Simulation summary

We ran r²SCAN on an O atom (bonded to 2 In and 1 Ga; 2.14 Å from the defect) at an O vacancy (charge +2; the missing O was bonded to 2 In and 1 Ga; nearest metals Ga at 2.0 Å, In at 2.0 Å, In at 2.5 Å, In at 3.4 Å and In at 3.4 Å) in amorphous In-Ga-O with In:Ga = 2:1 (remark: not checked against measurements; a learned potential made the glass; without the cell's charged background, about 0.2 eV higher per unit of positive charge; with the core hole its sign may differ) and found that its ΔE_B(O 1s, initial state) with respect to the pristine-film O average is 0.20 eV and its ΔE_B(O 1s, initial state) with respect to the same site in the defect-free cell is 0.89 eV. When an O atom (bonded to 2 Si at 1.63 to 1.64 Å with an angle of 152°; 1.6 Å from the defect's centre; 5.5 Å into the amorphous SiO2 from the other interface) at a Si dangling bond (backed by three O) (charge 0; spin moment 1 μB; 5.9 Å into the amorphous SiO2 from the interface) in a stack of (001) silicon with a nitrided SiO2 dielectric is calculated with HSE06 (remark: one small model of the interface), the IAO-derived net atomic charge q(O) in the ground state is -0.90 e. When Hf0.5Zr0.5O2:La,H (antipolar Pbca, La = 3.12% of cations, H = 1.56% of anions) (no applied stress, one SQS realization with cell contents Zr16Hf15LaO63H) is calculated with HSE06 on r²SCAN+rVV10 geometries (remark: not checked against measurements), the energy relative to the polar o-phase (Pca2_1) is -6.6 meV per formula unit. When an O atom (bonded to 3 Ga; 2.65 Å from the defect) (the lower in coupling of 2 such) at an O vacancy holding one H (charge +1; as H on metal; the missing O was bonded to 3 Ga; nearest metals Ga at 1.9 Å, Ga at 1.9 Å, Ga at 2.2 Å, Ga at 3.2 Å and Ga at 3.4 Å) in amorphous Ga2O3 (a-Ga2O3) is calculated with HSE06 on r²SCAN geometries (remark: such values missed their lab check; a learned potential made the glass; the sign means little, as η is near 1), the ¹⁷O C_Q is -4.69 MHz. When a Ti-for-Hf substitution adjacent to an O-site vacancy in polar orthorhombic HfO2 (Pca21) (charge -1, spin 1/2, on the O site with 4 Hf at a mean 2.18 Å, about C1 symmetry, nucleus: Ti with 6 O at 1.99 to 2.56 Å, part of the defect and with the most spin) is calculated with PBEsol on HSE06 geometries (remark: transition-metal guests' couplings missed their lab check; much of the isotropic part may be the PAW potential's error; the electron may be partly the host's own; the orbital term is left out, and may be large), the A_iso(⁴⁷Ti) is 26.1 MHz. When the 10 O atoms (those within 4 Å of the defect) at an O vacancy (charge 0; the missing O was bonded to 1 In and 2 Zn; nearest metals In at 1.3 Å, Zn at 1.7 Å, Zn at 2.7 Å, Zn at 2.8 Å and Zn at 3.2 Å) in amorphous indium gallium zinc oxide with an atomic ratio of In:Ga:Zn = 5:1:6 is calculated with r²SCAN (remark: not checked against measurements; a learned potential made the glass; includes a lasting rearrangement of the glass), the mean initial-state chemical shift in O 1s binding energy with respect to the same sites in the defect-free host is 0.03 eV. When substitutional S adjacent to a C interstitial in C (Fd-3m) (charge +2, atom: C with 3 C at 1.31 to 1.50 Å and 1 S at 1.73 Å, part of the defect) is calculated with PBEsol ΔSCF on r²SCAN geometries (remark: such values missed their lab check; one k-point can split like atoms by about 0.3 eV), the C 1s core-level shift (CLS) referenced to the ideal bulk crystal is 0.31 eV. We ran PBEsol on HSE06 geometries on a Ni-for-Ge substitution in tetragonal GeO2 (charge -1, spin 1/2, about D2h symmetry, nucleus: O with 3 Ge at 1.86 to 1.89 Å, 4.38 Å from the atom with the most spin, mean of 2 alike) and found that its isotropic part of the ¹⁷O hyperfine tensor is -16.8 MHz, its anisotropic part b of the ¹⁷O hyperfine interaction (A∥ = a_iso + 2b) is -1.70 MHz, its ¹⁷O quadrupolar coupling constant C_Q is 7.63 MHz and its Voronoi spin population of the atom is 0.011 electrons. We ran HSE06 on r²SCAN geometries on an In atom (bonded to 5 O; 3.36 Å from the defect) at interstitial H (charge +1; as a hydroxyl; nearest metals Zn at 2.5 Å, In at 2.7 Å, In at 2.8 Å, In at 2.8 Å and In at 3.4 Å) in amorphous In-Ga-Zn oxide (In:Ga:Zn = 10:1:1) (remark: such values missed their lab check, which had only other elements; a learned potential made the glass) and found that its ¹¹⁵In quadrupolar coupling constant C_Q is 257 MHz. We ran transition-state theory on HSE06//r²SCAN+rVV10 with r²SCAN+rVV10's prefactor on an isolated Na adatom on the clean p(2×2) buckled-dimer Si(100) surface (remark: the same calculation in r2SCAN+rVV10 missed its lab check on barriers; probably depends on the cell's size; the prefactor is assumed, and may be tenfold off) and found that its Γ_hop per path in the easiest direction at 25 °C is 1.9e+09 s⁻¹, its Γ_hop per path in the easiest direction at 100 °C is 7.1e+09 s⁻¹ and its Γ_hop per path in the easiest direction at 250 °C is 3.1e+10 s⁻¹. When an O atom (neighbours Ga at 1.83 Å (which has 4 O), Zn at 1.96 Å (4 O), In at 2.18 Å (3 O); 3.1 Å from the defect) at an O vacancy holding one H (charge 0; as H on metal; the missing O was bonded to 2 In and 1 Zn; nearest metals In at 2.1 Å, Zn at 2.5 Å, In at 2.5 Å, Zn at 2.6 Å and Zn at 3.7 Å) in low-density amorphous structure of InGaZnO4 at 4.75 grams per cubic centimetre is calculated with HSE06 on r²SCAN geometries (remark: a learned potential made the glass; this form is never the stable one in HSE06), the s-projected atomic spin population (PAW sphere) is 0.009 electrons and the p-projected spin density integrated over the atomic PAW sphere is 0.062 electrons. We ran rev-vdW-DF2 on an ordered monolayer of the phosphonic acid C12H27O3P (R-PO(OH)2 → RPO3H* + ½ H2, R = dodecyl) on bare β-Mo2N-type tetragonal W2N(001) (Γ = 3.64 molecules nm⁻², 2/cell) (remark: this kind of calculation missed its lab check; such tilts were far too large) and found that its mean chain tilt from the substrate normal is 52 °.